At the r2SCAN+U and HSE06 level, WOF3 in P212121 shows a ν of the strongest IR band of 745 cm⁻¹, an integrated molar absorption coefficient of the strongest IR band of 633 km/mol, a ΣI_IR of 2876 km/mol and a highest polar longitudinal optical phonon frequency of 927 cm⁻¹.